RPBE predicts that the (122) surface of Mn7Ni2Ga7 (Pmm2) (slab: large) has an adsorption energy of H by RPBE of -0.46 eV, an adsorption energy of N by RPBE of -0.38 eV and an adsorption energy of H less that of N by RPBE of -0.07 eV. r2SCAN+rVV10 predicts that the (110) surface plane of strontium thiogallate (SrGa$_2$S$_4$) (Fddd, no. 70) has a surface energy of 0.6 J/m². r²SCAN predicts that Ti$_3$MnSb$_2$ (P4/nmm, no. 129) has a shear modulus of 38 GPa and a Young's modulus of 100 GPa. GGA-PBEsol gives AgZnSiO$_2$(BO$_3$) (I$\bar{4}$, no. 82) a computed least direct gap of 2.64 eV. r²SCAN predicts that Ba$_2$Hg$_5$In (Pmmn, no. 59) has an energy of formation of -0.5 eV per atom. HSE gives BeCN$_2$ (I$\bar{4}$m2, no. 119) a volume of 9 Å³ per atom. derived from the study of a defect (r2SCAN, against HSE06's band edges), and from the study of self-trapping (r2SCAN, with the carrier's self-interaction removed) gives the point defect H$_\text{i}$ in Ca$_2$Sc$_2$O$_5$ (Pnma, no. 62) a cost of replacing a hole by a proton of -1.04 eV. r²SCAN gives the (100) surface plane of La$_2$BN$_3$ (P2$_1$/c, no. 14) a surface energy of 0.7 J/m². r2SCAN+rVV10 predicts that CuBe2AlTe4 (Pmn21) has a volume of 25 Å³ per atom. HSE predicts that Ta$_2$Te$_2$O$_{11}$ (C2/c, no. 15) has a net moment of 0.0 μB per atom. rev-vdW-DF2 gives AgGa$_6$Br$_6$Cl$_5$ (P1, no. 1) a density of 3.81 g/cm³ and an energy above competing phases of 77 meV/atom. HSE gives Sr3Hf2O7 (Ccce) a computed least direct gap of 5.79 eV. HSE gives Ac$_2$MgHfTe$_6$ (P2$_1$/c, no. 14) a computed band gap of 0.5 eV. r²SCAN gives Ti$_2$Ru$_2$Rh$_2$Al$_3$ (I4/mmm, no. 139) a net moment of 0.0 μB per atom. r2SCAN+rVV10 gives Th2HgTe (Fm-3m) an energy of formation of -0.6 eV per atom. r²SCAN gives U$_{16}$Zr$_{16}$C$_{31}$ (R3m, no. 160) (NSP calculation) a density of 10.42 g/cm³, a cohesive energy of 7.19 eV/atom and a states at Fermi level of 0.726 per eV per atom. r2SCAN+rVV10 gives the (211) surface plane of diarsenic trisulfide (As$_2$S$_3$) (Ia$\bar{3}$, no. 206) a surface energy of 0.4 J/m². HSE predicts that Ba2CuTaNb2O10 (P4/mmm) has a computed band gap of 2.0 eV. DFT-LDA predicts that BaAl$_2$As$_2$ (P6$_3$/mmc, no. 194) has a bulk modulus of 59 GPa. r²SCAN predicts that AlZr$_4$S$_8$ (R$\bar{3}$m, no. 166) has a net moment of 0.0 μB per atom. r²SCAN gives the (110) surface plane of Ca$_7$Ta$_{16}$TeO$_{48}$ (I4/mmm, no. 139) (remark: may be polar) a surface energy of 1.3 J/m². rev-vdW-DF2 predicts that NaPtAsSeS (P2$_1$, no. 4) has a volume of 23 Å³ per atom. r2SCAN+rVV10 predicts that CaTh$_2$N$_3$F (R$\bar{3}$m, no. 166) has an energy of formation of -2.3 eV per atom. r²SCAN gives RbBaTa$_2$Nb$_3$O$_9$ (P4mm, no. 99) an energy of formation of -2.7 eV per atom.